Simulation summary

We ran r2SCAN on MoSi2 in I4/mmm (C11b structure, under a constant hydrostatic tension of 2 GPa, in tension along [001], other stresses relaxed, stress and strain counted from the hydrostatic state) (remark: past the first instability in r2SCAN) and found that its min. Mo-Si distance at max. stress (neighbors defined at zero strain) is 2.63 Å, its longest Mo-Si distance at maximum stress among pairs that are neighbours in the undeformed lattice is 3.20 Å, its minimum Si–Si distance at maximum stress among atoms that are neighbors in the unstrained crystal is 2.82 Å and its maximum Si-Si distance at maximum stress among pairs that are neighbors at zero strain is 2.85 Å.